{"formula": "SH⁻ formation via the gas-phase ion-pair process Zr(SH) + e → SH⁻ + Zr⁺ + e", "xc": "CCSD(T)//ωB97X-D3(BJ)", "remark": "not checked against measurements; a ground state's spin is unsure; an atom's spin-orbit lowering may be too small; the neutral has a lower form", "thermochemical reaction threshold ΔE(0 K) [eV]": 7.69}
{"formula": "atomic O adsorbed on hydroxylated hexagonal La2O3(0001), with 10.0 OH per nm²", "case": "coverage of 0.83 nm⁻²", "xc": "r2SCAN+rVV10", "remark": "one of several forms of this termination; the surface is metastable, as it has a lower form; a bond of the surface opens", "net charge of the adsorbed species by Bader partitioning [e]": -1.32, "ΔE_vac on adsorption [eV]": 0.40, "magnitude of the net Hirshfeld spin moment on the adsorbate [μ_B]": 0.00}
{"formula": "O_N in the TiN(001)/a-Ta₂O₅/TiN(001) stack", "case": "electrode termination layer at interface 1, bonded to 1 Ta and 5 Ti atoms, sheet density 8.6×10¹³/cm²", "xc": "DFT (PBEsol)", "remark": "one site in one model; not checked against measurements", "formation energy with E_F at the electrode Fermi level, relative to O₂ and N₂ molecules [eV]": -1.66}
{"formula": "clean (0001)-oriented α-Al₂O₃ surface", "case": "N atom (bonded to 2 C and Hf, and to Al of the surface; one of 3 alike) of intact adsorbed Hf(NEtMe)4, surface coverage 0.73 nm⁻²", "xc": "PBEsol ΔSCF on r2SCAN+rVV10 geometries", "remark": "not checked against measurements", "change in N 1s binding energy from its value for N bonded to 2 C and one Hf in tetrakis(ethylmethylamido)hafnium(IV) vapour [eV]": 0.68}
{"formula": "the aqueous oxidation of the Si-Si bond of Si(SiH3)(OH)2-SiH3 (a cluster model of silicon) by H2SO5", "case": "3 further explicit waters, etchant at 1 mol/L, its parts already together, one-step oxidation", "xc": "r2SCAN-D4/SMD//B3LYP-D4", "remark": "this method missed its lab check", "ΔG(separated reactants → reactant complex) at 25 °C [kJ mol⁻¹]": 13.5, "Gibbs energy of the transition state relative to the separated reactants (2 Si-O bonds form, Si-Si breaks, O-O breaks and H transfer, 25 °C) [kJ/mol]": 61.9, "relative free energy of the product complex (PC) at 25 °C, with the sum of the isolated reactants set to zero [kJ mol⁻¹]": -527.8}
{"formula": "methylated amorphous SiO2 (a model of SiOCH), with 2.8 Si-CH3 and 1.4 OH per nm², carrying the product of O-H* + Ru(cymene)(chd) → O-Ru(cymene)(chd·H)*", "case": "H2 adsorbed, surface cell area 1.45 nm², p = 10 Pa", "xc": "transition-state theory on ωB97M-V//r2SCAN+rVV10", "remark": "not checked against measurements; one patch of a glass that a learned potential made; the slab may have a lower form", "log10 of the equilibrium site occupancy (fraction of sites) by the intact molecule at 250 °C, neglecting reactions": -7.6}
{"formula": "isolated neutral Lu–W diatomic system", "case": "state: lowest found, energy reference: free atoms", "xc": "scalar-relativistic Hartree-Fock", "remark": "not checked against measurements", "E_int at R = 0.9 Å [eV]": 438.3, "E_int at R = 1 Å [eV]": 261.6}
{"formula": "bulk solid TiO₂", "sg": "P42/mnm", "case": "etch reaction TiO2(s) + 4 CF3COOH(g) → Ti(CF3COO)4(g) + 2 H2O(g)", "xc": "rev-vdW-DF2//r2SCAN+rVV10", "remark": "only r2SCAN+rVV10 has a lab check's verdict", "overall reaction energy per atom removed [eV]": 0.78}
{"formula": "Si-terminated bare CoSi₂(111) surface (outermost trilayer Si-Co-Si)", "case": "C atom (bonded to 3 H and Al; one of 2 alike) of intact adsorbed AlMe3, surface coverage 0.91 nm⁻²", "xc": "RPBE ΔSCF on r2SCAN+rVV10 geometries", "remark": "its lab check passed, but had no case like this; at best metastable, as a reacted form is lower", "C 1s XPS peak position on a Fermi-referenced binding-energy scale calibrated with one measured line [eV]": 282.90}
{"formula": "an isolated pair of neutral C and Rb atoms", "case": "lowest electronic state found, relative to the separate atoms", "xc": "scalar-relativistic Hartree-Fock", "remark": "not checked against measurements", "E_int at R = 1.5 Å [eV]": 7.393, "E_int at R = 1.6 Å [eV]": 5.581, "E_int at R = 1.8 Å [eV]": 2.954, "E_int at R = 2 Å [eV]": 0.733, "E_int at R = 2.2 Å [eV]": -0.563}
{"formula": "a-In-Zn-O (cation ratio In:Zn = 1:2)", "case": "In atom (neighbours O at 2.09, 2.15, 2.20, 2.25, 2.33 and 2.35 Å; nearest metal Zn at 3.20 Å; 3.96 Å from the defect) at interstitial H (charge 0; as H on metal; nearest metals Zn at 1.8 Å, Zn at 2.0 Å, In at 2.2 Å, Zn at 3.1 Å and Zn at 3.1 Å)", "xc": "HSE06 on r2SCAN geometries", "remark": "a learned potential made the glass; the structure isn't a minimum in HSE06; this form is never the stable one in HSE06", "s-channel spin population in the atom's projector augmented-wave sphere [electrons]": -0.002, "p-projected spin density integrated over the atomic PAW sphere [electrons]": -0.001, "l = 2 spin population in the atom's PAW augmentation sphere [electrons]": 0.001}
{"formula": "cubic silicon (Si)", "sg": "Fd-3m, cubic", "case": "cleavage along the (111) plane, reconstructed surfaces, 3.85 Å × 6.66 Å periodic cell, split where the atomic layer spacing is 2.36 Å", "xc": "r2SCAN meta-GGA", "remark": "not checked against measurements", "relaxed W_sep (two-surface total, lowest-energy r2SCAN geometry found) [J/m²]": 2.95}
{"formula": "(0001) surface of ruthenium carrying 1.0 Cl per nm² on the terrace", "case": "etch step *RuO2 + *Cl → RuO2Cl(g) (the Ru is an adatom, and takes Cl from the terrace), periodic surface cell, 1.01 nm² in area", "xc": "r2SCAN+rVV10", "remark": "not checked against measurements; a structure isn't fully relaxed", "activation energy from the initial state [eV]": 1.09, "activation energy of the reverse reaction, measured from the adsorbed products [eV]": 0.10}
{"formula": "[CH₂ClCH₂Cl]⁻ (loose complex) → Cl⁻ + CH₂ClCH₂ in the gas phase", "case": "parent molecule: 1,2-dichloroethane", "xc": "ωB97M-V//ωB97X-D3(BJ)", "remark": "not checked against measurements", "dissociation energy D_0 [eV]": 0.51}
{"formula": "layered hexagonal (held flat) Al0.67Sc0.33N with Ti on 2.08% of the cation sites and C on 2.08% of the anion sites", "case": "stress-free, one quasi-random Al31Sc16TiCN47 cell", "xc": "HSE06 on r2SCAN+rVV10 geometries", "remark": "not checked against measurements", "valence band offset relative to the wurtzite phase (anion-aligned) [eV]": 0.95, "conduction band edge position relative to the wurtzite conduction band edge, aligned at the anions [eV]": -0.62}
{"formula": "low-density non-crystalline InGaZnO₄ (mass density 5.24 g/cm³)", "case": "Zn atom (bonded to 4 O; 3.57 Å from the defect) at an O vacancy holding one H (charge +1; as H on metal; the missing O was bonded to 2 Ga and 1 Zn; nearest metals Ga at 1.9 Å, Zn at 2.7 Å, Ga at 3.1 Å, Zn at 3.2 Å and Ga at 3.3 Å)", "xc": "r2SCAN meta-GGA", "remark": "not checked against measurements; a learned potential made the glass; without the cell's charged background, about 0.2 eV higher per unit of positive charge; with the core hole its sign may differ", "initial-state Zn 1s core-level shift (CLS) from the mean Zn binding energy in the defect-free film [eV]": 0.10, "Zn 1s BE shift (initial state only, same atom, defective minus pristine) [eV]": 0.01}
{"formula": "gaseous PH2Cl⁺", "case": "doublet, cation of: chlorophosphine", "xc": "ωB97X-D3(BJ)", "ZPVE [eV]": 0.511}
{"formula": "gas-phase dissociation IrCp(C2Me2)(CO)⁺ → IrCp(C2Me2) + CO⁺", "case": "C2Me2: 2-butyne", "xc": "ωB97M-V//ωB97X-D3(BJ)", "remark": "not checked against measurements", "dissociation energy D_0 [eV]": 8.43}
{"formula": "In–O bond-breaking step in the wet etching of In₂O₃ (modeled by the In(OH)₂(H₂O)-OIn(OH)₂(H₂O) cluster) by CH3COOH(aq)", "case": "+3 explicit H₂O, c(etchant) = 1 mol/L, metal first coordinates the entering group, alternative to the most favorable path found", "xc": "ωB97M-V/C-PCM//B3LYP-D4", "remark": "this method missed its lab check; the metal has fewer neighbors than in many solids, so may react far more easily than its film; the metal may hold too few waters; ωB97M-V's barriers on metals are below measured ones; forms with a further bridge, which can be much lower, were left out", "Gibbs free energy barrier at 25 °C (largest rise from the reactants or any preceding minimum) [kJ mol⁻¹]": 43.7}
{"formula": "reaction [Sr(H₂O)₉]²⁺ + C₃H₂O₄²⁻ ⇌ [Sr(C₃H₂O₄)(H₂O)₆] + 3 H₂O in aqueous solution", "case": "ligand, in any protonation state: malonate", "xc": "PBE0-D3(BJ)/SMD//B3LYP-D4 with 12 explicit outer waters", "remark": "the same calculation in ωB97M-V/SMD missed its lab check; the method's mean absolute error on like measurements is 2.2 log units", "log₁₀ K_bind (25 °C)": 3.0}
{"formula": "O at the asymmetric 33.6° grain boundary (-2 -13 5)/(-3 -3 2) (Σ33) in bcc Mo", "case": "lowest-energy structure located, 5.73 solutes per nm²", "xc": "r2SCAN meta-GGA", "remark": "a lower structure may exist", "shortest O-Mo contact [Å]": 1.96, "average Bader partial charge on solute oxygen atoms [e]": -1.18, "average volume of the Voronoi polyhedra around the O solute atoms [Å^3]": 11.5}
{"formula": "aqueous oxidation of the Si-H bond of Si(OSiH3)(SiH3)2-H (a cluster model of silicon's native oxide) by HO2⁻", "case": "multistep oxidation in 1 M etchant with 3 extra explicit solvent waters", "xc": "ωB97M-V/SMD//B3LYP-D4", "remark": "this method missed its lab check; probably too high, as this functional overestimates saddles with a long O-O bond", "ΔG(TS2) vs. separated reactants (H–O forming, Si–H and O–O breaking, 25 °C) [kJ mol⁻¹]": 54.7}
{"formula": "gas-phase reaction TiCl3(acac) → TiCl2(acac) + Cl", "case": "acac: acetylacetonato", "xc": "a collision-limit estimate on r2SCAN-D4//PBE0-D3(BJ)", "remark": "not checked against measurements", "upper limit of log10 k∞ (k∞ in s⁻¹) at 200 °C": -17.8, "upper limit of log10 k∞ (k∞ in s⁻¹) at 300 °C": -11.7, "upper limit of log10 k∞ (k∞ in s⁻¹) at 400 °C": -7.5}
{"formula": "BF₃ adsorbed on a β-Si₃N₄(0001) surface terminated with 6.0 OH nm⁻² and 6.0 NH nm⁻²", "case": "molecularly adsorbed at 0.67 per nm²", "xc": "rev-vdW-DF2//r2SCAN+rVV10", "remark": "not checked against measurements; the surface is metastable, as it has a lower form; a bond of the surface opens", "adsorption energy, defined as E(adsorbate/surface) − E(surface) − E(free adsorbate) [eV]": -0.71}
{"formula": "β-gallium(III) oxide", "sg": "C2/m, monoclinic", "case": "interstitial C (Cᵢ) diffusion, path: the lowest for long-range travel along one line, charge +4", "xc": "DFT (PBEsol)", "remark": "not checked against measurements", "diffusion energy barrier [eV]": 1.24}
{"formula": "wurtzite AlN doped with Si (6.25% of cation sites), charge-compensated by cation vacancies (2.08% of cation sites)", "case": "(0001) film, +1% epitaxial strain, one Al₄₄Si₃N₄₈ SQS supercell", "xc": "r2SCAN+rVV10", "remark": "not checked against measurements", "κ_⊥ (static, perpendicular to c, fixed strain)": 8.09, "ε_zz (static, z ∥ c) at constant strain": 9.51}
{"formula": "a-Ga-Zn-O (cation ratio Ga:Zn = 1:5)", "case": "Zn atom (neighbours O at 1.96, 1.97, 1.98 and 2.05 Å; H at 1.84 Å; nearest metal Zn at 2.89 Å; 1.84 Å from the defect) at interstitial H (charge 0; as H on metal; nearest metals Zn at 1.8 Å, Zn at 1.8 Å, Zn at 2.7 Å, Zn at 2.9 Å and Zn at 2.9 Å)", "xc": "r2SCAN meta-GGA", "remark": "a learned potential made the glass; the isotropic part lacks core polarization; this form is never the stable one in HSE06", "isotropic part of the ⁶⁷Zn hyperfine interaction [MHz]": -42.1, "⁶⁷Zn hyperfine coupling A_xx (smallest-magnitude principal value) [MHz]": -26.4, "⁶⁷Zn hyperfine coupling A_yy (intermediate-magnitude principal value) [MHz]": -48.9, "⁶⁷Zn HFC tensor principal value of greatest magnitude [MHz]": -50.9}
{"formula": "gaseous Y(C5Me5)2(C6H8N) (C6H8N has SMILES Cc1ccc(C)[n-]1)", "case": "from the crystal with space group P21/c, 4 formula units per primitive cell", "xc": "r2SCAN on an unrelaxed geometry taken from a crystal", "energy of the S = 1 state relative to the S = 0 state [kJ/mol]": 264}
{"formula": "atomic Si adsorbed on Si-terminated IrSi(011) (axes b < a < c)", "xc": "RPBE//rev-vdW-DF2", "remark": "the same calculation in rev-vdW-DF2 missed its lab check", "energy of formation from SiH₄(g) and H₂(g) [eV]": -0.52}
{"formula": "gas-phase reaction InMeCl2 → InCl2 + Me", "xc": "ωB97M(2)//PBE0-D3(BJ)", "remark": "not checked against measurements", "bond dissociation enthalpy (BDE) at 298 K [kJ mol⁻¹]": 268.3}
{"formula": "clean (100)-oriented TiN surface", "case": "reaction MoOCl4 → MoOCl3* + Cl* at a full inhibitor layer of butanethiol (bound by BuSH → C4H9S* + ½ H2; 5.6 per nm²), less one molecule per cell,, surface cell area 1.78 nm², p = 10 Pa", "xc": "transition-state theory on r2SCAN+rVV10", "remark": "not checked against measurements; from a constrained structure, not a true saddle; other bonds change too; the adsorbed precursor is ionized, so this holds only at about one per cell; the inhibitors move aside, over an unknown barrier; the product can fall back, so it assumes a further step that takes 1 s; the reference layer relaxed to a lower form; the top may be a constrained point on the way into the layer; with estimated vibrations", "log10 of the site-normalised net rate (s⁻¹) at 250 °C, parallel reactions not considered": 4.1, "log10 of the site-normalised net rate (s⁻¹) at 400 °C, parallel reactions not considered": 0.5, "log10 of the site-normalised net rate (s⁻¹) at 550 °C, parallel reactions not considered": -2.2}
{"formula": "amorphous In-Zn oxide (In:Zn = 2:1)", "case": "O atom (bonded to 2 In and 2 Zn; 3.09 Å from the defect) at an O vacancy holding one H (charge +1; as H on metal; the missing O was bonded to 2 In and 2 Zn; nearest metals In at 2.1 Å, Zn at 2.2 Å, Zn at 2.6 Å, In at 2.6 Å and Zn at 3.3 Å)", "xc": "LAK on r2SCAN geometries", "remark": "such values missed their lab check; a learned potential made the glass", "¹⁷O quadrupole coupling C_Q (eQV_zz/h) [MHz]": -1.91}